First-principles data

At the PBEsol level, the neutral fluorine vacancy (V_F) (site 1 of 3) in BrCsF4 (Immm, #71) (cell size N_atoms = 24) shows a mean outward relaxation of the nearest neighbours around the defect of -0.135 Å and a maximum displacement of a host atom from its unrelaxed position of 0.175 Å.
At the PBEsol level, the neutral copper vacancy (V_Cu) in Al3Cu2 (Immm, #71) (cell size N_atoms = 35) shows a mean outward relaxation of the nearest neighbours around the defect of -0.018 Å and a maximum displacement of a host atom from its unrelaxed position of 0.099 Å.
According to PBEsol, neutral cadmium on the zinc site (Cd_Zn) (next to 4 S) in CdS2SeZn2 (Imm2, #44) (cell size N_atoms = 30) has a mean outward relaxation of the nearest neighbours around the defect of 0.166 Å and a maximum displacement of a host atom from its unrelaxed position of 0.178 Å.
At the PBE+D3(BJ) level, the neutral sulfur vacancy (V_S) (next to 3 Mo) in MoS2Se2W (P3m1, #156) (cell size N_atoms = 24) shows a mean outward relaxation of the nearest neighbours around the defect of -0.031 Å and a maximum displacement of a host atom from its unrelaxed position of 0.043 Å.
At the r2SCAN level, the neutral molybdenum vacancy (V_Mo) (site 2 of 3) in CMo3N3Ti (P3m1, #156) (cell size N_atoms = 32) shows a mean outward relaxation of the nearest neighbours around the defect of 0.078 Å and a maximum displacement of a host atom from its unrelaxed position of 0.292 Å.
At the PBEsol level, the neutral gallium vacancy (V_Ga) in wurtzite GaP (P6_3mc, #186) (cell size N_atoms = 36) shows a mean outward relaxation of the nearest neighbours around the defect of -0.184 Å and a maximum displacement of a host atom from its unrelaxed position of 0.235 Å.
According to r2SCAN, the neutral germanium vacancy (V_Ge) (next to 3 S and 3 Se) in Ge3SSe3Sn (R3m, #160) (cell size N_atoms = 32) has a mean outward relaxation of the nearest neighbours around the defect of 0.048 Å and a maximum displacement of a host atom from its unrelaxed position of 0.529 Å.
According to PBEsol, a neutral Si vacancy (next to 4 Si) in Si3CSn2 (P3m1) (24-atom cell) has a mean outward relaxation of the nearest neighbours around the defect of -0.581 Å and a maximum displacement of a host atom from its unrelaxed position of 2.000 Å.
At the PBE+D3(BJ) level, neutral selenium on the bismuth site (Se_Bi) (site 1 of 6) in Bi6Se5Te (P3m1, #156) (cell size N_atoms = 36) shows a mean outward relaxation of the nearest neighbours around the defect of -0.026 Å and a maximum displacement of a host atom from its unrelaxed position of 0.063 Å.
According to PBE, the neutral zirconium vacancy (V_Zr) in O4RuZr (Cmmm, #65) (cell size N_atoms = 24) has a mean outward relaxation of the nearest neighbours around the defect of 0.203 Å and a maximum displacement of a host atom from its unrelaxed position of 0.273 Å.
According to PBEsol, a neutral N vacancy (next to 4 Hf, 1 Nb and 1 Ti) in HfTiNbN3 (I4mm) (30-atom cell) has a mean outward relaxation of the nearest neighbours around the defect of 0.026 Å and a maximum displacement of a host atom from its unrelaxed position of 0.047 Å.
At the PBEsol level, the neutral oxygen vacancy (V_O) (site 1 of 2) in NbO2 (I4_1/a, #88) (cell size N_atoms = 24) shows a mean outward relaxation of the nearest neighbours around the defect of -0.048 Å and a maximum displacement of a host atom from its unrelaxed position of 0.248 Å.
According to PBEsol, neutral germanium on the tellurium site (Ge_Te) (site 3 of 4) in GeSeSn4Te4 (Cm, #8) (cell size N_atoms = 30) has a mean outward relaxation of the nearest neighbours around the defect of -0.255 Å and a maximum displacement of a host atom from its unrelaxed position of 0.298 Å.
At the r2SCAN level, the neutral gallium vacancy (V_Ga) (site 3 of 3) in Ga7Te10 (R32, #155) (cell size N_atoms = 34) shows a mean outward relaxation of the nearest neighbours around the defect of -0.117 Å and a maximum displacement of a host atom from its unrelaxed position of 1.260 Å.
According to PBE, a neutral Sn-on-Hf antisite in HfSnO4 (Cmmm) (24-atom cell) has a mean outward relaxation of the nearest neighbours around the defect of -0.001 Å and a maximum displacement of a host atom from its unrelaxed position of 0.012 Å.
According to PBEsol, a neutral Sc-on-Fe antisite in ScHfFe4 (F-43m) (24-atom cell) has a mean outward relaxation of the nearest neighbours around the defect of 0.069 Å and a maximum displacement of a host atom from its unrelaxed position of 0.088 Å.
According to PBE, a neutral Cs-on-Au antisite in CsAuSe (Cmcm) (24-atom cell) has a mean outward relaxation of the nearest neighbours around the defect of 0.425 Å and a maximum displacement of a host atom from its unrelaxed position of 0.738 Å.
At the r2SCAN+rVV10 level, the neutral tungsten vacancy (V_W) (site 1 of 2) in MoSe2Te2W (P3m1, #156) (cell size N_atoms = 36) shows a mean outward relaxation of the nearest neighbours around the defect of -0.014 Å and a maximum displacement of a host atom from its unrelaxed position of 0.186 Å.
According to PBE, the neutral tin vacancy (V_Sn) in O4SiSn (I4_1/amd, #141) (cell size N_atoms = 36) has a mean outward relaxation of the nearest neighbours around the defect of 0.116 Å and a maximum displacement of a host atom from its unrelaxed position of 0.152 Å.
According to r2SCAN, the neutral boron vacancy (V_B) (3-fold site) in B2NP (P3m1, #156) (cell size N_atoms = 36) has a mean outward relaxation of the nearest neighbours around the defect of 0.379 Å and a maximum displacement of a host atom from its unrelaxed position of 0.381 Å.
At the PBE level, the neutral arsenic vacancy (V_As) in AsIn2Sb (P-4m2, #115) (cell size N_atoms = 32) shows a mean outward relaxation of the nearest neighbours around the defect of 0.052 Å and a maximum displacement of a host atom from its unrelaxed position of 0.622 Å.
According to r2SCAN, the neutral oxygen vacancy (V_O) (site 3 of 7) in Mg2O7Zn5 (R3m, #160) (cell size N_atoms = 42) has a mean outward relaxation of the nearest neighbours around the defect of -0.203 Å and a maximum displacement of a host atom from its unrelaxed position of 0.293 Å.
According to PBEsol, a neutral Se vacancy (next to 3 Ge and 3 Se) in GeSb2Se4 (R-3m) (under +1.5% of biaxial strain in the (0001) plane (on the ordered crystal's own axes), 28-atom cell) has a mean outward relaxation of the nearest neighbours around the defect of -0.068 Å and a maximum displacement of a host atom from its unrelaxed position of 0.854 Å.
According to PBE, the neutral gallium vacancy (V_Ga) in AlGaN2 (Pmc2_1, #26) (cell size N_atoms = 32) has a mean outward relaxation of the nearest neighbours around the defect of 0.184 Å and a maximum displacement of a host atom from its unrelaxed position of 0.206 Å.